DFT results

Task: estimate the PBE0-D3(BJ) result for gaseous P(OMe)3.
Answer: shortest center-to-ligand P-O distance 1.608 Å, maximum centre–ligand P–O bond distance 1.643 Å, IAO charge on the central P 1.25 e and net Bader charge on the P center 2.30 e

Q: What does ωB97X-D3(BJ) give for gaseous PO(OMe)⁺ (doublet, cation of: methoxooxophosphorus)?
A: The center-to-ligand d_min(P–O) is 1.451 Å, the longest center-to-ligand P–O distance is 1.520 Å and the O–P–O angle is 124 deg.

Q: What does PBE0-D3(BJ) give for gaseous P(OH)2?
A: The shortest center-to-ligand P-O distance is 1.624 Å, the maximum centre–ligand P–O bond distance is 1.652 Å, the IAO charge on the central P is 0.78 e and the net Bader charge on the P center is 1.50 e.